Compound	Symmetry	Theory	Fermi-level spin polarization in percent (4f moments excluded)
hexagonal Dy2Co7B3 (dysprosium cobalt boride)	P6/mmm, No. 191	r²SCAN	-42